Simulation summary

At the optB88-vdW on rev-vdW-DF2 geometries level, an ordered monolayer of the phosphonic acid C11H26NO3P (R-PO(OH)2 → RPO3H* + ½ H2, R = 11-aminoundecyl) on Ta(110) (clean surface) (remark: not checked against measurements; a small difference, which magnifies errors) shows a reaction energy per added molecule (on going from 3.72 to 4.35 per nm², negative if favourable) of -4.6 eV and a reaction energy per added molecule (on going from 4.35 to 5.21 per nm², negative if favourable) of -4.0 eV.

According to rev-vdW-DF2, an ordered monolayer of the thiol C7H8S (R-SH → RS* + H*, R = benzyl, H* on a surface anion) on pristine (001) facet of monoclinic-phase HfO2 (remark: not checked against measurements; the surface may rebuild to a lower form; a small difference, which magnifies errors; at one density or more, includes a rearrangement of the surface) has a reaction energy per added molecule (on going from 2.53 to 3.79 per nm², negative if favourable) of -1.5 eV.

According to r2SCAN+rVV10 on rev-vdW-DF2 geometries, an ordered monolayer of the amine C18H39N (R-NH2 → RNH2*, R = octadecyl) on Pt(111) (clean surface) (remark: not checked against measurements; a small difference, which magnifies errors) has a reaction energy per added molecule (on going from 3.75 to 4.28 per nm², negative if favourable) of -1.6 eV and a reaction energy per added molecule (on going from 4.28 to 5.00 per nm², negative if favourable) of -1.7 eV.

At the rev-vdW-DF2 level, an ordered monolayer of the thiol C4H10S (R-SH → RS* + ½ H2, R = butyl) on Pd(111) (clean surface) (remark: not checked against measurements; r2SCAN+rVV10's magnetism here may be an artefact; a small difference, which magnifies errors) shows a reaction energy per added molecule (on going from 3.81 to 4.36 per nm², negative if favourable) of -1.3 eV and a reaction energy per added molecule (on going from 4.36 to 5.09 per nm², negative if favourable) of -1.2 eV.